{"formula": "Mg6W3O14N", "sg": "P1, triclinic", "case": "far pair", "xc": "r²SCAN+D3(BJ)", "remark": "doubtful: it includes the strain energy of another functional's geometry", "E(pair) − E(isolated defects) [eV]": 0.390}
{"formula": "V2Pd3 (001)", "sg": "Cmcm, orthorhombic", "case": "6.5 Å film", "xc": "r²SCAN", "E_vac − E_F [eV]": 4.48}
{"formula": "Ag2TeI4", "sg": "I4/m, tetragonal", "xc": "r²SCAN+rVV10", "average electron effective mass [m0]": 0.67}
{"formula": "3R-LaCuO2", "case": "chromium incorporated on the copper sublattice (CrCu), 1 in 8", "xc": "PBEsol", "net spin magnetisation per cell [Bohr magnetons]": 5}
{"formula": "SbFeO2F2", "sg": "C2/c, monoclinic", "case": "arsenic incorporated on the oxygen sublattice (AsO), 1 in 12", "xc": "PBEsol", "remark": "doubtful: the moment doesn't fit the electron count, so bands are partly filled on this k-mesh", "computed largest E_g near the Fermi energy [eV]": 0.434, "computed energy gap between occupied and unoccupied states [eV]": 0.000}
{"formula": "orthorhombic stannous sulfide", "sg": "Pnma, #62", "case": "Re on the Sn site, 1 in 16", "xc": "PBEsol+SOC", "remark": "doubtful: the moment doesn't fit the electron count, so bands are partly filled on this k-mesh", "net spin magnetisation per cell [Bohr magnetons]": 0.845, "max. atomic spin moment m_s [Bohr magnetons]": 0.577, "magnitude of the largest atomic orbital magnetic moment [Bohr magnetons]": 0.282}
{"formula": "BaRh2GaAs", "sg": "I4mm, tetragonal", "xc": "PBEsol", "density of states N(E) averaged over approximately E_F ± 0.2 eV [states/eV per atom]": 0.303, "G_VRH [GPa]": 44.45, "isotropic Young's modulus in the Voigt–Reuss–Hill (VRH) scheme [GPa]": 110.5, "stiffness matrix element C11 [GPa]": 157.6, "stiffness matrix element C12 [GPa]": 64.75, "stiffness matrix element C13 [GPa]": 50.34}
{"formula": "Ga7P6As", "sg": "Cm", "case": "Ge substituting for P (site 4 of 6), 1 in 12", "xc": "r²SCAN+rVV10+SOC", "computed largest E_g near the Fermi energy [eV]": 1.370, "computed energy gap between occupied and unoccupied states [eV]": 0.000}